H₂SO₅ oxidation of the Ge–Ge linkage of GeH(GeH₃)(OH)-GeH₃ (a molecular model of germanium) in water, 1 mol dm⁻³ preassociated etchant, 3 further water molecules treated explicitly, oxidation in more than one elementary step by PBE0-D3(BJ)/SMD//B3LYP-D4 (remark: this method missed its lab check; the change with temperature is unreliable; B3LYP-D4 and ωB97M-V disagree, so the saddle may be misplaced; ωB97M-V's barriers for Ge and SiGe are far above those from measured etch rates) -> lg(k/s⁻¹) per bond from Eyring theory at 80 °C and c(preassociated etchant) = 1 mol/L -1.7, lg(k/s⁻¹) per bond from Eyring theory at 130 °C and c(preassociated etchant) = 1 mol/L -0.9
aqueous acid attack by H₃O⁺ on cluster-modeled AlN (AlCl₂(H₂O)-NHAl(OH)₂(H₂O)) with hydrolytic Al-N bond rupture, 3 additional explicit water molecules, 1 M etchant, hydrolysis by ωB97M-V/C-PCM//B3LYP-D4 (remark: this method missed its lab check; the change with temperature is unreliable; the metal has fewer neighbors than in many solids, so may react far more easily than its film; the metal may hold too few waters; ωB97M-V's barriers on metals are below measured ones; forms with a further bridge, which can be much lower, were left out) -> log₁₀(k_TST/s⁻¹) per bond (80 °C, [etchant] = 1 M) 9.7, log₁₀(k_TST/s⁻¹) per bond (160 °C, [etchant] = 1 M) 9.1